Simulation summary

Crystal; Space group; Case; Functional; Remark; Result
Rh; Fm-3m, #225; Ru on Rh's site at the 1/2⟨110⟩ 60° dislocation, 1/2⟨110⟩(111) slip system, dislocation line along ⟨110⟩, one defect every 8.0 Å along the dislocation; DFT-PBEsol; -; "dNN(Ru) at the dislocation core 2.58 Å; Loewdin partial charge of the ruthenium atom at the dislocation core 0.18 e; distance r from the core center, most stable site 5.4 Å; percentage excess in Voronoi volume at its preferred site in the pristine core -3.2 %"
gas-phase reaction Al(iPr-amd)(C2H5)2 → Al(CH3CH(CH3)NC(CH2)NCH(CH3)CH3)(C2H5) + C2H6; -; iPr-amd: N,N'-diisopropylacetamidinate; RPBE//PBE0-D3(BJ); not checked against measurements; ΔrH(298 K) 97.4 kJ/mol
clean InP(110) surface; -; "Ga atom (in C2H6Ga; bonded to 2 C, and to P of the surface) of reacted GaMe3 (split into C2H6Ga (on P) and CH3 (on In)), at a coverage of 0.68/nm²"; PBEsol ΔSCF on r2SCAN+rVV10 geometries; "its lab check passed, but had no case like this; its calibration, in a metal, may not carry over; other products may be lower"; Ga 2p3/2 BE (vs. E_vac of the adsorbate-free surface, one-point calibration to experiment) 1122.22 eV
aqueous-phase attack of the HF2⁻ ion that cleaves the Si–N bond of Si(NH2)2(OH)-N(SiH3)2 (a cluster representing silicon nitride); -; extra explicit waters: 3, etchant: 1 M, mechanism: associative; ωB97M-V/SMD//B3LYP-D4; this method missed its lab check; "ΔE_elec of the reactant complex vs. separated reactants -57.7 kJ/mol; ΔE_elec of TS1 (Si-F formation) vs. separated reactants -36.4 kJ/mol; Eel(INT1, adduct) − Eel(separated reactants) -95.9 kJ/mol; relative electronic energy of TS2 (2 H transfers, separated reactants as zero) -31.6 kJ/mol; electronic energy of the second intermediate (adduct) relative to the isolated reactants -36.0 kJ/mol; electronic energy of the hydrogen-transfer transition state (TS3) referenced to the infinitely separated reactants -20.9 kJ/mol"
La3Ir2; R-3; r2SCAN structure; r2SCAN + Boltzmann transport with a constant mean free path; "this method missed its lab check; the structure isn't fully relaxed"; "ordinary low-field Hall coefficient RH for B ∥ a at 295 K (negative for electrons) -2.23 ×10⁻¹⁰ m³/C; low-field ordinary Hall coefficient RH at 295 K for B ∥ c -10.4 ×10⁻¹⁰ m³/C; orientationally averaged weak-field ordinary Hall coefficient at 295 K -4.96 ×10⁻¹⁰ m³/C"
a-InGaZnO4; -; O atom (of those within 4 Å) whose 1s level changes most at an O vacancy (charge 0); HSE06 ΔSCF on r2SCAN geometries; "not checked against measurements; a learned potential made the glass; some sites may ionize in a larger cell; some sites include a lasting rearrangement of the glass"; "site-averaged O 1s CLS (64 sites, site BE minus mean O BE in the defect-free film) -0.09 eV; Eb(O 1s, lowest of 64 sites) − Eb(O 1s, defect-free film mean) -1.28 eV; O 1s core-level shift (CLS) from the mean O 1s BE of the defect-free film, maximum across 64 sites 1.08 eV; 1σ spread of the O 1s core-level binding-energy shift over 64 sites 0.49 eV; ΔEB(O 1s) averaged over the 3 sites with a first coordination shell of 2 Ga and 1 Zn, measured from the mean O value in the film without defects 0.45 eV; ΔEB(O 1s) averaged over the 6 sites with a first coordination shell of 1 Ga and 2 Zn, measured from the mean O value in the film without defects -0.41 eV"
reaction Sc(Cp)* → Sc* + (Cp)* on Sc/Si-terminated ScSi(010) (axes c < a < b); -; -; harmonic transition-state theory on RPBE//rev-vdW-DF2; "the program warned about an electronic state; DFT didn't follow the whole path"; "log₁₀ of the forward rate constant kf (s⁻¹) at 200 °C -1.9; log₁₀ of the forward rate constant kf (s⁻¹) at 300 °C 0.7; log₁₀ of the forward rate constant kf (s⁻¹) at 400 °C 2.5; log10 kb (s⁻¹ per site, unit coverages) at 300 °C 8.0"
gas-phase reaction Rh(cod)Cp → Rh(cyclo[CH2CH2CHCHCH2CHCHCH])Cp + H; -; cod: 1,5-cyclooctadiene; rev-vdW-DF2//PBE0-D3(BJ); not checked against measurements; ΔrH(298 K) 360.0 kJ/mol
interstitial H in amorphous In-Ga-Zn oxide (In:Ga:Zn = 3:2:1); -; mean over 7 sites with 1 In + 1 Zn around the site; DFT-HSE06; "a learned potential made the glass; not checked against measurements; in r2SCAN it would probably ionise first at some sites"; minimum single-hop migration barrier of H among metal sites, q = -1 0.79 eV
bare (0001) face of ruthenium; -; "reaction RuO4 → RuO3* + O* at a full inhibitor layer of methanesulfonic acid (bound by MeSO3H → CH3SO3* + ½ H2; 5.7 per nm²), less one molecule per cell,, surface cell area 1.57 nm²"; optB88-vdW//r2SCAN+rVV10; "not checked against measurements; from a constrained structure, not a true saddle; the inhibitors move aside, over an unknown barrier"; "saddle-point energy relative to the isolated reactants -2.12 eV; increase in TS energy caused by the inhibitor, relative to the uninhibited surface, each at its best site 2.45 eV"
hafnium zirconium oxide HfZrO4; Pc, #7; strontium replacing hafnium, ordered alloy, lowest-energy configuration for each charge state; DFT-r2SCAN; not checked against measurements; "P_min (q = -2, EF at VBM), lowest principal value of the elastic dipole tensor Pij (P > 0 for expansion) 14.4 eV; P2 (principal elastic dipole components ordered P1 ≤ P2 ≤ P3, positive = expansive), q = -2, EF = E_VBM 20.9 eV; largest principal value of the elastic dipole tensor in charge state -2 with the Fermi level at the VBM (positive for lattice expansion) 26.5 eV"
gas-phase silylation Ni(CH2CHCH2)Cp + SiH4 → Ni(CH2CHCH2)(SiH3) + CpH; -; -; ωB97X-D3(BJ); -; "molar activation entropy from infinitely separated reactants along the singlet reaction path at 1 bar and 298 K -146.8 J/(mol K); ΔE_ZPE (singlet TS minus separated reactants) 1.1 kJ/mol"
NH3(ads) → NH2(ads) + H(ads) on Mo(110) at an O precoverage of 10.7 nm⁻²; -; supercell area of 1.12 nm²; RPBE//rev-vdW-DF2; "the layer rearranges into a lower form than its reference; the layer has a lower arrangement that the search missed; the barrier may be too high, as the path starts above the reactants' lowest state"; reverse barrier height, Eb,rev, from products at infinite separation on the surface 1.44 eV
fluorinated rutile SnO2(110), with 4.7 terminal F and 4.7 bridging F per nm²; -; etch step *SnF + HF(g) → *SnF-F + H (on 1 O) (HF splitting its H-F bond), cell area 1.29 nm²; r2SCAN+rVV10; "sensitive to the slab's thickness; charges from the smooth valence density"; "partial charge (Bader) on the reacting oxygen at the transition state -1.29 e; partial charge (Bader) on the reacting tin at the transition state 2.61 e; partial charge (Bader) on the reacting fluorine at the transition state -0.70 e; partial charge (Bader) on the reacting hydrogen at the transition state 0.69 e"
bare C54-phase TiSi2(001); -; bis(dimethylamino)dimethylsilane adsorbed, surface cell area 1.57 nm²; optB88-vdW//r2SCAN+rVV10; "not checked against measurements; the slab has a lower form"; molecular adsorption energy, E(surface + molecule) − E(surface) − E(molecule) -1.32 eV
aluminum-doped Hf0.5Zr0.5O2 in the polar Pca2_1 phase, Al on 6.25% of cation sites with compensating V_O on 1.56% of O sites; -; +1% biaxially strained (111) film, disorder represented by a single Hf15Zr15Al2O63 SQS, concerted polarization flip via Pbcm as the oxygens pass between cations from one side of their plane to the other; HSE06 on r2SCAN+rVV10 geometries; -; computed Eg (at the transition state) 4.92 eV